Computed values

Within vdW-DF3-opt2, substitutional tellurium on the antimony site (TeSb) in In$_5$NAs$_3$Sb [R3m] (1/4 substitution) is found to have a density of states within about 0.4 eV of the Fermi level of 0.108 states/eV per atom.

Within PBEsol, Ba$_2$Au$_4$Ga$_3$Sn [P-4m2] is found to have a density of states within about 0.4 eV of the Fermi level of 0.486 states/eV per atom.

Within r²SCAN, substitutional zinc on the indium site (ZnIn) (site 2 of 2) in Pd$_{12}$AuIn$_3$ [P4/mmm] (1/6 substitution) is found to have a density of states within about 0.4 eV of the Fermi level of 0.774 states/eV per atom.

Ta substituting for Al in Al [Fm-3m] (3.7% Ta) was studied in MN15-L, where its density of states within about 0.4 eV of the Fermi level equals 0.394 states/eV per atom.

Substitutional germanium on the tin site (GeSn) (site 1 of 2) in MoReSn$_2$S$_8$ [P1] (1/6 substitution) was studied in rVV10, where its density of states within about 0.4 eV of the Fermi level equals 0.370 states/eV per atom.

Substitutional sodium on the calcium site (NaCa) (site 2 of 3) in Sr$_3$Ca$_5$ [Cmmm] (1/20 substitution) was studied in optB88-vdW, where its density of states within about 0.4 eV of the Fermi level equals 1.270 states/eV per atom.

Substitutional gold on the platinum site (AuPt) in Hf$_6$PtGe$_2$ [P31m] (1/6 substitution) was studied in LDA, where its density of states within about 0.4 eV of the Fermi level equals 0.880 states/eV per atom.

Within HSE06, Y4RhAl [F-43m] is found to have a density of states within about 0.4 eV of the Fermi level of 0.604 states/eV per atom, a shear modulus (Hill average) of 32.05 GPa, a Young's modulus (Hill average) of 82.70 GPa, an elastic constant C11 of 109.3 GPa, an elastic constant C12 of 43.82 GPa and an elastic constant C44 of 31.61 GPa.

MoRuCoSi$_3$ [R3m] was studied in r²SCAN, where its density of states within about 0.4 eV of the Fermi level equals 0.334 states/eV per atom.

Nb substituting for Zr in rock-salt ZrC [Fm-3m] (1 in 16) was studied in OFR2, where its density of states within about 0.4 eV of the Fermi level equals 0.168 states/eV per atom.

Substitutional lithium on the niobium site (LiNb) in L10 NbIr (1/16 substitution) was studied in r2SCAN+rVV10, where its density of states within about 0.4 eV of the Fermi level equals 0.777 states/eV per atom.

La$_3$Zn$_8$GaIn$_3$ [P1] (dopants far apart) was studied in r²SCAN, where its density of states within about 0.4 eV of the Fermi level equals 0.387 states/eV per atom.

In$_3$Te$_2$S$_2$ [P-1] was studied in LDA, where its density of states within about 0.4 eV of the Fermi level equals 0.273 states/eV per atom.

Within OFR2, a neutral manganese-on-iron antisite defect (MnFe) in Sr$_2$MnFeO$_6$ [P4/mmm] (supercell of 40 atoms) is found to have a density of states within about 0.4 eV of the Fermi level of 0.241 states/eV per atom, a spin polarisation near the Fermi level of 24.10 %, a net spin moment of the cell of 26.53 μB and a largest spin moment on one atom of 2.985 μB.

Within r2SCAN+rVV10, neutral carbon in an interstitial position (C$_{\mathrm{i}}$) in NbMo$_8$ [I4/mmm] (supercell of 27 atoms) is found to have a density of states within about 0.4 eV of the Fermi level of 0.588 states/eV per atom.

Within r2SCAN+SOC, substitutional aluminum on the niobium site (AlNb) in NbAu$_2$ [P6/mmm] (1/9 substitution) is found to have a density of states within about 0.4 eV of the Fermi level of 0.419 states/eV per atom.

TiNb4C4 [I4/m] was studied in r2SCAN+D3(BJ), where its density of states within about 0.4 eV of the Fermi level equals 0.401 states/eV per atom.

ZrTi2Ir2RhIn3 [Amm2] was studied in PBEsol (remark: doubtful: the average over energy may be far from the value at the Fermi level itself, and can even change the other way), where its density of states within about 0.4 eV of the Fermi level equals 0.583 states/eV per atom.

A neutral cobalt vacancy (VCo) (6-fold site) in GdCo$_4$B [P6/mmm] (supercell of 36 atoms) was studied in r²SCAN, where its density of states within about 0.4 eV of the Fermi level equals 0.806 states/eV per atom, its spin polarisation near the Fermi level equals -51.76 %, its net spin moment of the cell equals 66.55 μB and its largest spin moment on one atom equals 6.891 μB.

Ge substituting for Si (next to 2 Si) in Y3Si4 [Cmcm] (1 in 16) was studied in OFR2, where its density of states within about 0.4 eV of the Fermi level equals 0.365 states/eV per atom.

Within mBEEF, MgPt2Ga [P4/mmm] is found to have a density of states within about 0.4 eV of the Fermi level of 0.238 states/eV per atom.

Substitutional scandium on the niobium site (ScNb) in 1T-NbSe$_2$ (with 11.1% scandium) was studied in HSEsol, where its density of states within about 0.4 eV of the Fermi level equals 0.417 states/eV per atom.

Within r2SCAN+SOC, substitutional carbon on the nitrogen site (CN) in Hf$_6$NO [R-3] (1/4 substitution) is found to have a density of states within about 0.4 eV of the Fermi level of 0.512 states/eV per atom.

Li substituting for Au (next to 4 Ni and 8 Zn) in Ni3Au2Zn3 [P-4m2] (25% Li) was studied in SCAN (remark: doubtful: the k-mesh, or the interpolation on it, may be too coarse), where its density of states within about 0.4 eV of the Fermi level equals 0.497 states/eV per atom.

Substitutional copper on the manganese site (CuMn) (site 1 of 2) in YScMn$_2$CSi$_2$ [Cm] (1/8 substitution) was studied in PBEsol, where its density of states within about 0.4 eV of the Fermi level equals 0.680 states/eV per atom, its spin polarisation near the Fermi level equals -3.07 %, its net spin moment of the cell equals 1.369 μB and its largest spin moment on one atom equals 0.392 μB.

Within rVV10, Fe$_{11}$Si$_5$ [Pm-3m] is found to have a density of states within about 0.4 eV of the Fermi level of 0.804 states/eV per atom, a spin polarisation near the Fermi level of 41.53 % and a largest spin moment on one atom of 2.563 μB.

Within rev-vdW-DF2, a neutral platinum-on-germanium antisite defect (PtGe) in CaCuPtGe$_2$ [I-4m2] (supercell of 25 atoms) is found to have a density of states within about 0.4 eV of the Fermi level of 0.438 states/eV per atom.

Within HISS, Ni$_2$Cu$_5$ [Immm] is found to have a density of states within about 0.4 eV of the Fermi level of 0.279 states/eV per atom.

A neutral Ta vacancy in Ti2Ta2Co [I4/mmm] (25-atom cell) was studied in PBEsol, where its density of states within about 0.4 eV of the Fermi level equals 1.119 states/eV per atom, its spin polarisation near the Fermi level equals -1.86 %, its net spin moment of the cell equals 1.581 μB and its largest spin moment on one atom equals 0.487 μB.

Within r²SCAN, Be$_3$CuSe$_2$Te$_2$ [C2] is found to have a density of states within about 0.4 eV of the Fermi level of 0.460 states/eV per atom and an energy of mixing from Be2SeTe and Cu2SeTe in the I-42d structure of 47.45 meV/atom.

Substitutional cadmium on the gallium site (CdGa) in rock salt GaTe [Fm-3m] (1/16 substitution) was studied in HSE06, where its density of states within about 0.4 eV of the Fermi level equals 0.337 states/eV per atom.

Within TM, CrCo4Ga3 [P4/mmm] is found to have a density of states within about 0.4 eV of the Fermi level of 0.565 states/eV per atom, a spin polarisation near the Fermi level of 50.32 % and a largest spin moment on one atom of 1.630 μB.